Calculated properties

Within r²SCAN, Fe₃Pt₂ (I4/mmm) is found to have a wavelength of the reflectance dip of 690 nm and a reflectance at the dip of 56 %.

Within r²SCAN, Pt2AuSi4 (R-3m) is found to have a wavelength of the reflectance dip of 400 nm and a reflectance at the dip of 40 %.

Within r²SCAN, AlCa₂Si (P2₁/m) is found to have a wavelength of the reflectance dip of 510 nm and a reflectance at the dip of 40 %.

Au₂LaSi (Cmcm) was studied in r²SCAN, where its wavelength of the reflectance dip equals 750 nm and its reflectance at the dip equals 50 %.

Mg₃Rh₄Ta (R-3m) was studied in r²SCAN, where its wavelength of the reflectance dip equals 390 nm and its reflectance at the dip equals 46 %.

BaCuN (P4₂/mmc) was studied in r²SCAN, where its wavelength of the reflectance dip equals 430 nm and its reflectance at the dip equals 25 %.

Within r²SCAN, Mg₃Sn₄ (R-3m) is found to have a wavelength of the reflectance dip of 420 nm and a reflectance at the dip of 47 %.

Within r²SCAN, GaMgNiSr (R3m) is found to have a wavelength of the reflectance dip of 400 nm and a reflectance at the dip of 26 %.

Ag₃CaSn₄Sr₂ (P-4m2) was studied in r²SCAN, where its wavelength of the reflectance dip equals 410 nm and its reflectance at the dip equals 43 %.

Within r²SCAN, Ga₂PdRh (P4/mmm) is found to have a wavelength of the reflectance dip of 500 nm and a reflectance at the dip of 42 %.

O₂SbSe₂Sr₂ (C2/m) was studied in r²SCAN, where its wavelength of the reflectance dip equals 400 nm and its reflectance at the dip equals 17 %.

Within r²SCAN, Al₂BaZn₂ (I4/mmm) is found to have a wavelength of the reflectance dip of 480 nm and a reflectance at the dip of 51 %.